{"formula": "monoclinic ordered PbCd0.5Hg0.5Sn2Se4", "sg": "P2/m", "xc": "DFT (PBEsol)", "remark": "doubtful: the cell and its end members may not have kept one structure", "mixing energy relative to PbCdSn2Se4 and PbHgSn2Se4 in the Cccm structure [meV per atom]": -1.013}